Computed values

MS2 gives a sheet of GeBiSbSe4 (remark: doubtful) an ionization potential of 5.70 eV.

PBE predicts that a sheet of CrPS4 (-1% biaxial strain in its plane) has an ionization potential of 5.72 eV.